When Hf2ZrPbO8 (space group I-4) is calculated with SevenNet-l3i5 (machine-learned potential), the formation energy from the elements is -2.8 eV per atom.
When CuSrAs (space group #194) is calculated with LDA, the atomic volume is 21 Å³ per atom.
When Sr5Se3STe (space group Cm) is calculated with AM05 (remark: doubtful: it includes the strain energy of another functional's geometry), the enthalpy of mixing ΔH_mix from the I4/m end members Sr5Se4Te and Sr5S4Te is 2.910 meV/atom.
When VAg3Se4 (space group #215) is calculated with GGA-PBEsol (remark: doubtful), the electron effective mass m* is 3.60 m_0.